First-principles data

We ran PET-MAD corrected by r2SCAN, by classical dynamics on tetragonal scheelite BiVO4 (space group I41/a) (element: O, temperature: 1200, vacancies: 2) (remark: an upper limit) and found that its log₁₀ of the oxygen self-diffusion coefficient (or its upper limit) from molecular dynamics with a DFT-corrected interatomic potential at 1200 K with 2% of O sites vacant is -7.38 cm²/s and its log O-ion conductivity (or upper bound) at 1200 K with 2% O vacancies is -1.72 log₁₀ of S/cm.

When Pb2ThO4 (space group R-3m) (element: O, temperature: 1200, vacancies: 2) is calculated with PET-MAD corrected by r2SCAN, by classical dynamics, the log₁₀ of the oxygen self-diffusion coefficient (or its upper limit) from molecular dynamics with a DFT-corrected interatomic potential at 1200 K with 2% of O sites vacant is -6.16 cm²/s, the log₁₀ of the MD-simulated 1200 K O ionic conductivity σ (O vacancy fraction 2%, DFT-corrected machine-learning potential, may be an upper limit) is -0.72 S/cm and the Ea for O diffusion (2% O-site vacancies, DFT-corrected MLIP-MD) is 1.04 eV.

When YBi3O6 (space group I-42m) is calculated with PET-MAD corrected by r2SCAN+U, by classical dynamics, the log₁₀ of the oxygen self-diffusion coefficient (or its upper limit) from molecular dynamics with a DFT-corrected interatomic potential at 1200 K with 2% of O sites vacant is -6.24 cm²/s and the log O-ion conductivity (or upper bound) at 1200 K with 2% O vacancies is -0.93 log₁₀ of S/cm.

When NdAlO3 perovskite (space group R-3c) (element: O, temperature: 1200, vacancies: 2) is calculated with PET-OMat corrected by r2SCAN, by classical dynamics (remark: from simulated cells that differ widely), the log₁₀ of the oxygen self-diffusion coefficient (or its upper limit) from molecular dynamics with a DFT-corrected interatomic potential at 1200 K with 2% of O sites vacant is -7.16 cm²/s, the log O-ion conductivity (or upper bound) at 1200 K with 2% O vacancies is -1.54 log₁₀ of S/cm and the Ea for O diffusion (2% O-site vacancies, DFT-corrected MLIP-MD) is 0.72 eV.

When BaLa2O4 (space group R-3m) (element: O, temperature: 1200, vacancies: 2) is calculated with PET-MAD corrected by r2SCAN+U, by classical dynamics, the log₁₀ of the oxygen self-diffusion coefficient (or its upper limit) from molecular dynamics with a DFT-corrected interatomic potential at 1200 K with 2% of O sites vacant is -7.19 cm²/s, the log O-ion conductivity (or upper bound) at 1200 K with 2% O vacancies is -1.70 log₁₀ of S/cm and the Ea for O diffusion (2% O-site vacancies, DFT-corrected MLIP-MD) is 0.98 eV.

When Ba2BiNbO6 (space group R-3) (element: O, temperature: 1200, vacancies: 2) is calculated with PET-MAD corrected by r2SCAN, by classical dynamics, the log₁₀ of the oxygen self-diffusion coefficient (or its upper limit) from molecular dynamics with a DFT-corrected interatomic potential at 1200 K with 2% of O sites vacant is -8.01 cm²/s and the Ea for O diffusion (2% O-site vacancies, DFT-corrected MLIP-MD) is 1.09 eV.

When Ba2BiVO6 (space group Cmc21) (element: O, temperature: 1200, vacancies: 2) is calculated with PET-MAD corrected by r2SCAN, by classical dynamics (remark: perhaps an upper limit), the log₁₀ of the oxygen self-diffusion coefficient (or its upper limit) from molecular dynamics with a DFT-corrected interatomic potential at 1200 K with 2% of O sites vacant is -6.30 cm²/s.

We ran PET-MAD corrected by r2SCAN, by classical dynamics on Bi2Mg6O9 (space group P-1) (element: O, temperature: 1200, vacancies: 2) and found that its log₁₀ of the oxygen self-diffusion coefficient (or its upper limit) from molecular dynamics with a DFT-corrected interatomic potential at 1200 K with 2% of O sites vacant is -5.89 cm²/s, its log₁₀ of the MD-simulated 1200 K O ionic conductivity σ (O vacancy fraction 2%, DFT-corrected machine-learning potential, may be an upper limit) is -0.28 S/cm and its Ea for O diffusion (2% O-site vacancies, DFT-corrected MLIP-MD) is 0.52 eV.

We ran PET-MAD corrected by r2SCAN, by classical dynamics on AcInO3 (space group Pnma) (element: O, temperature: 1200, vacancies: 2) and found that its log₁₀ of the oxygen self-diffusion coefficient (or its upper limit) from molecular dynamics with a DFT-corrected interatomic potential at 1200 K with 2% of O sites vacant is -6.91 cm²/s and its log O-ion conductivity (or upper bound) at 1200 K with 2% O vacancies is -1.33 log₁₀ of S/cm.

We ran PET-MAD corrected by r2SCAN+U, by classical dynamics on Ti3GeO8 (space group P-4m2) (element: O, temperature: 1200, vacancies: 2) and found that its log₁₀ of the oxygen self-diffusion coefficient (or its upper limit) from molecular dynamics with a DFT-corrected interatomic potential at 1200 K with 2% of O sites vacant is -7.52 cm²/s, its log O-ion conductivity (or upper bound) at 1200 K with 2% O vacancies is -1.57 log₁₀ of S/cm and its Ea for O diffusion (2% O-site vacancies, DFT-corrected MLIP-MD) is 0.66 eV.